Simulation summary

1. PF₃ adsorbed on α-cristobalite SiO₂(101) with 4.9 × 10¹⁴ single silanols per cm², coverage 0.61 per nm², intact: ωB97M-V//r2SCAN+rVV10 (remark: the same calculation in r2SCAN+rVV10 missed its lab check) adsorption energy E_ads (negative = exothermic) -0.31 eV
2. Mo(CO)₆ on mono-H-terminated Si(100)-(2×1), both dimer atoms carrying one H each, coverage 0.85 per nm², intact: rev-vdW-DF2//r2SCAN+rVV10 (remark: not checked against measurements) adsorption energy E_ads (negative = exothermic) -0.37 eV